Simulation summary

SrRhSn (space group P4/nmm), neutral B interstitial, 24-atom cell | r²SCAN | maximum host-atom displacement Δr_max 0.724 Å
Mg2LaPt2 (space group I4/mmm) | r²SCAN | calculated E_gap 0.00 eV
intermetallic RhCu₂Al₄ (space group Cmmm), Mn_Cu center, 1/8 substitution | r²SCAN | DOS near EF (about ±0.4 eV) 0.278 states/eV per atom
Ge2Bi2S2Te3 (space group R3m) | LDA (remark: doubtful: it includes the strain energy of another functional's geometry) | ΔEf -0.16 eV/atom
melilite Sr₂CoGe₂O₇, Cu_Co center, 1/4 substitution | r²SCAN | substitution energy E_sub 1.38 eV
intermetallic CoNi₄Ag₃ (space group Cmmm) | LDA | average volume per atom 12.3 Å^3/atom
(010) GeSi₃C₃Sn surface (space group Amm2), 6.9 Å slab | HSE (remark: doubtful: it includes the strain energy of another functional's geometry) | E_surf 1.63 J/m2
Sc4AuSe3 (space group P2/c) | HSE | DOS near EF (about ±0.4 eV) 0.405 states/eV per atom
intermetallic Ba₂In₅Al₃ (space group C222) | GGA-PBEsol | DOS near EF (about ±0.4 eV) 0.292 states/eV per atom
lithium barium niobium oxide LiBa₃Nb₂O₉ (space group P3̄m1), neutral v_O center (next to 2 Nb), simulation box of 45 atoms | BEEF-vdW | DOS near EF (about ±0.4 eV) 0.504 states/eV per atom
intermetallic CaPt₃Al₂ (space group P6/mmm), neutral Caᵢ center, simulation box of 36 atoms | r²SCAN | DOS near EF (about ±0.4 eV) 0.273 states/eV per atom
intermetallic La₂PdAl₆ (space group P3̄m1) | GGA-PBEsol | softest optical mode frequency at q = 0 (negative if unstable) 77.71 cm⁻¹